Simulation summary

Q: What does RPBE give for N diffusion along the Σ3 (111)[1-10] symmetric tilt grain boundary in fcc Ir (remark: the same calculation in r2SCAN missed its lab check)?
A: The segregation energy relative to the most stable site in bulk Ir (negative = favourable) is -0.07 eV.